Simulation summary

4H-SiC, carbon-on-silicon antisite defect neighboring a substitutional vanadium impurity at the silicon site, 4H polytype, charge -1, spin 1, on the quasi-cubic site of Si and the quasi-cubic site of Si, about C1 symmetry, nucleus: Si with 4 C at 1.85 to 1.91 Å, 3.06 Å from the atom with the most spin; r2SCAN on HSE06 geometries (remark: the isotropic part lacks core polarization); isotropic ²⁹Si hyperfine coupling a: -21.8 MHz; axial ²⁹Si hyperfine coupling b (A∥ = a + 2b): -0.74 MHz
Si, Bi_Si–Si_i, charge 0, spin 1/2, about Cs symmetry, nucleus: Si with 4 Si at 2.33 to 2.41 Å, 3.22 Å from the atom with the most spin, mean of 2 alike; r2SCAN on HSE06 geometries (remark: the isotropic part lacks core polarization); isotropic ²⁹Si hyperfine coupling a: -21.5 MHz; axial ²⁹Si hyperfine coupling b (A∥ = a + 2b): -0.89 MHz